{"compound": "Y5InAl4", "space_group": "P4/mmm", "system": "(110) surface, 7.6 Å film", "method": "HSE", "workfunction [eV]": 3.71}